Computed values

## Si dangling bond (backed by two C and one N) with an added F near the nitrided SiO2/4H-SiC(11-20) interface, 0.7 Å on the 4H-SiC side of interface 2
HSE06 results
remark: one site in one model; shallow levels aren't counted; a lower structure may be missing
stable charge state across the 4H-SiC band gap: 0.00 e